Computed values

Calculations on tetragonal ordered Ge0.25Si0.75 (space group P-4m2, #115) with DFT-LDA (remark: doubtful: it includes the strain energy of another functional's geometry) yield a formation enthalpy of 0.0 eV/atom. Calculations on NbSiC2 (space group R3m) with r2SCAN+rVV10 yield a formation enthalpy of 0.3 eV/atom. Calculations on Gd3Te2F4 (space group I4/mmm) with HSE06 hybrid DFT (remark: doubtful: it includes the strain energy of another functional's geometry) yield a formation enthalpy of -3.0 eV/atom. With HSE06 hybrid DFT, we obtain for orthorhombic BaTeBr (space group Immm, #71) a formation enthalpy of -1.9 eV/atom. With DFT (PBEsol), we obtain for rhombohedral Pt4GeTe5 (space group R-3m, #166) a formation enthalpy of -0.2 eV/atom. Calculations on orthorhombic Al5AgMoNb (space group Pmm2, #25) with BEEF-vdW yield a formation enthalpy of -0.2 eV/atom. Calculations on orthorhombic ordered CsMg0.5Zn0.5AgS2 (space group C222, #21) with DFT-LDA yield a formation enthalpy of -1.0 eV/atom. With DFT-LDA, we obtain for orthorhombic PbRb2Te2 (space group Ibam, #72) (remark: doubtful: it includes the strain energy of another functional's geometry) a formation enthalpy of -0.7 eV/atom. Calculations on monoclinic PtCs4O4 (space group C2/m, #12) with r2SCAN meta-GGA yield a formation enthalpy of -1.2 eV/atom. Calculations on C10H6Tl2F4N4 (space group C2/m) with r2SCAN+D3(BJ) yield a formation enthalpy of -0.1 eV/atom. Calculations on rhombohedral Rh3PO7 (space group R3m, #160) with TM (remark: doubtful: it includes the strain energy of another functional's geometry) yield a formation enthalpy of -0.9 eV/atom. Calculations on trigonal B4NP2As (space group P3m1, #156) with optB88-vdW yield a formation enthalpy of -0.1 eV/atom. With DFT (PBEsol), we obtain for monoclinic Tl3K3H4F2 (space group C2, #5) a formation enthalpy of -0.7 eV/atom. With r2SCAN meta-GGA, we obtain for triclinic SrPS4 (space group P-1, #2) (remark: doubtful: it includes the strain energy of another functional's geometry) a formation enthalpy of -1.1 eV/atom. With SevenNet-0 (machine-learned potential), we obtain for monoclinic Lu4Y3GdO12 (space group Pm, #6) a formation enthalpy of -3.6 eV/atom. Calculations on monoclinic Sn2MgSe3 (space group C2/c, #15) with r2SCAN meta-GGA yield a formation enthalpy of -0.7 eV/atom.